Computed values

Formula & Symmetry & Case & Method & Remark & Electron affinity [eV] \\
\hline
rhombohedral CdS$_4$Zn$_3$ (11$\bar{2}$0) surface & R3m & 9.6 Å film & DFT (r2SCAN) & - & 3.67 \\
monoclinic Br$_2$Cl$_4$Rb$_2$Zr (010) surface & C2/m & 10.9 Å film & rev-vdW-DF2 & - & 3.81 \\
AuBa$_2$Sb & - & slab model of the (110) surface, about 12 Å thick (on the ordered crystal's own axes), with Bi for the outermost Sb & hybrid DFT (HSE06) & - & 2.44 \\
Cl$_3$Li$_2$Tl & - & slab model of the (010) surface, about 8 Å thick (on the ordered crystal's own axes), with In for the outermost Tl & DFT (PBEsol) & - & 3.07 \\
CaRbSb & - & slab model of the (100) surface, about 11 Å thick, with Ba for the outermost Ca & DFT (PBEsol) & - & 1.75 \\
HfSnS3Se & Imm2 & (110) surface, 10.4 Å film & r²SCAN+SOC & - & 5.05 \\
Br$_5$InNa$_4$ & - & slab model of the (100) surface, about 14 Å thick ({310} on the underlying cubic axes), with Ag for the outermost Na & optB88-vdW & - & 3.61 \\
cubic AsRhZr (110) surface & F$\bar{4}$3m & 8.5 Å film & r²SCAN+rVV10 & - & 3.76 \\
monoclinic silver gallium telluride (010) surface & P2$_1$/c & 8.2 Å film & DFT (PBEsol) & - & 4.03 \\
CaSe2O5 & C2/c & (001) surface, 8.0 Å film & hybrid DFT (HSE06) & - & 2.05 \\
monoclinic NiO$_4$V (001) surface & C2/m & 6.0 Å film & hybrid DFT (HSE06) & - & 6.75 \\
SnSe3 & P21/m & (100) surface, 5.6 Å film & DFT (r2SCAN) & - & 4.32 \\
rhombohedral BaBiBrCa (10$\bar{1}$1) surface & R$\bar{3}$m & 9.0 Å film & HISS & - & 1.90 \\
orthorhombic Ca$_2$CdO$_3$ (001) surface & Immm & 20.0 Å film & OFR2 & - & 1.82 \\
Mo$_2$Se$_3$Te & - & neutral Se antisite on the Te site (Se$_\text{Te}$) in a sheet, 36-atom cell & vdW-DF2 & doubtful & 4.38 \\
PbS$_2$Sn & - & slab model of the (10$\bar{1}$0) surface, about 8 Å thick ({211} on the underlying cubic axes), with Sr for the outermost Pb & DFT (PBEsol) & - & 2.98 \\